tetragonal AlNb (P4/mmm), on the lattice of AlMn; LDA; N(E) within ~0.2 eV of EF: 0.540 states/eV per atom